* H3PO3 (Pna21, #33): r²SCAN+rVV10 average QTAIM charge of H 0.27 e, average QTAIM charge of P 3.66 e, average QTAIM charge of O -1.49 e
* Ni3BaP3 (Pm-3n, #223): r2SCAN σ_abs/V for a small spherical nanoparticle in water at λ = 400–700 nm 38 μm²/μm³, σ_abs/V for a small spherical nanoparticle in water at λ = 700–1350 nm 3.9 μm²/μm³
* NiNbCs2S4 (Fddd, #70): r²SCAN+rVV10 energy above the ground-state hull 14 meV per atom, atomisation energy per atom 4.46 eV/atom, mass per unit volume 3.81 g/cm³
* HfPbSi2O7 (C2, #5): r2SCAN Bader volume averaged over Pb sites 20.6 Å3, Bader volume averaged over Hf sites 10.3 Å3, Bader volume averaged over Si sites 2.8 Å3, Bader volume averaged over O sites 15.1 Å3
* raspite (lead(II) tungstate): r2SCAN O 2p orbital occupancy per atom 4.8, centroid of the occupied O 2p PDOS (E_VBM = 0) -2.95 eV
* Ba2Au3Ge (Pmm2): r2SCAN N(EF) 0.49 per eV per atom
* ZnGa6Sn (P-1): r2SCAN energy width ΔE of the hyperbolic window 0.00 eV, average interband contribution to Im(ε) in the 800–2500 nm range 39
* Zn2HgCs3F9 (P-3m1, #164): r2SCAN electron effective mass for density of states calculations 0.50 m₀, CB effective density of states at 300 K 9e+18 cm⁻³, energy difference between the first and second conduction bands 3.48 eV, valence-band hole effective mass 1.2 m₀, density-of-states mass md* for holes 7.6 m₀, valence-band effective DOS at 300 K 5.2e+20 cm⁻³